Within MACE-MPA-0 (machine-learned potential), D022 TaAl3 [I4/mmm] (+1% biaxial strain in the (001) plane) is found to have a strain energy Es of 3.479 meV per atom and an average in-plane stress (tensile positive) of 3.564 GPa.